Computed values

When Zr at the Nb position in ferroelectric LiNbO$_{3}$ (R3c, rhombohedral) (1 in 8) is calculated with LDA (remark: doubtful), the total spin moment per cell is 1 μB and the largest atomic spin magnetic moment is 0.097 μB. When Bi at the Se position in ordered MoS$_{1.5}$Se$_{0.5}$ (P3m1, trigonal) (1 in 4) is calculated with HSE06 (remark: doubtful), the total spin moment per cell is 0.003 μB and the largest atomic spin magnetic moment is 0.002 μB. When Zn substituting for Cu in Cu2AlGaO4 (P-3m1) (1 in 8) is calculated with HSE06 (remark: doubtful), the total spin moment per cell is 0.998 μB. We ran PBEsol on Ge at the B position in RbMgBO$_{3}$ (P6$_{3}$/mmc, hexagonal) (1 in 6) and found that its total spin moment per cell is 1 μB and its largest atomic spin magnetic moment is 0.100 μB. When Sn at the Al position (site 2 of 3) in ordered Al$_{1.5}$Ga$_{0.5}$O$_{3}$ (R3, rhombohedral) (1 in 12) is calculated with vdW-DF-cx, the total spin moment per cell is 0.926 μB and the largest atomic spin magnetic moment is 0.304 μB. When C substituting for N (site 2 of 6) in GaAl2N3 (P3m1) (4.17% C) is calculated with PBE+D3 (remark: doubtful: the moment doesn't fit the electron count, so bands are partly filled on this k-mesh), the total spin moment per cell is 0.516 μB and the largest atomic spin magnetic moment is 0.100 μB. We ran PBEsol on Ga substituting for Zn (site 1 of 2) in 4H-ZnS (P63mc) (1 in 16) (remark: doubtful: the moment doesn't fit the electron count, so bands are partly filled on this k-mesh) and found that its total spin moment per cell is 0.667 μB and its largest atomic spin magnetic moment is 0.138 μB. When a neutral P vacancy defect (site 2 of 2) in In$_{3}$P$_{2}$As (P3m1, trigonal) (24-atom cell) is calculated with PBEsol+D3 (remark: doubtful: the moment doesn't fit the electron count, so bands are partly filled on this k-mesh), the total spin moment per cell is 0.712 μB and the largest atomic spin magnetic moment is 0.104 μB. When As at the C position (site 4 of 6) in TiSiC$_{2}$ (P3m1, trigonal) (1 in 18) is calculated with HSEsol (remark: doubtful), the total spin moment per cell is 0.500 μB and the largest atomic spin magnetic moment is 0.105 μB. When a neutral P vacancy defect (site 4 of 6) in triclinic RuP$_{4}$ (30-atom cell) is calculated with PBE (remark: doubtful), the total spin moment per cell is 0.098 μB and the largest atomic spin magnetic moment is 0.020 μB. When I at the Te position (site 2 of 3) in a sheet of ordered BiSbSe$_{1.5}$Te$_{1.5}$ (1 in 6) is calculated with PBE (remark: doubtful), the total spin moment per cell is 0.217 μB and the largest atomic spin magnetic moment is 0.011 μB. We ran r2SCAN on Ag at the Zn position in ordered Mg$_{0.5}$Zn$_{0.5}$GeO$_{3}$ (R3, rhombohedral) (1 in 4) and found that its total spin moment per cell is 1 μB and its largest atomic spin magnetic moment is 0.433 μB. When Bi at the W position in a sheet of WSeTe (1 in 12) is calculated with HSE06, the total spin moment per cell is 1 μB and the largest atomic spin magnetic moment is 0.395 μB. When P substituting for Si (site 2 of 4) in Si (I-43m) (4.35% P) is calculated with SCAN (remark: doubtful), the total spin moment per cell is 0.000 μB and the largest atomic spin magnetic moment is 0.000 μB. When Fe substituting for Ga in InGaSe2 (P-3m1) (under -1.2% of biaxial strain in the (0001) plane, 25% Fe) is calculated with vdW-DF-cx (remark: doubtful: the moment doesn't fit the electron count, so bands are partly filled on this k-mesh), the total spin moment per cell is 1.963 μB and the largest atomic spin magnetic moment is 1.728 μB. We ran MS2 on F substituting for O (site 3 of 4) in LaB2O4Cl (P-1) (1 in 16) and found that its total spin moment per cell is 1 μB and its largest atomic spin magnetic moment is 0.365 μB.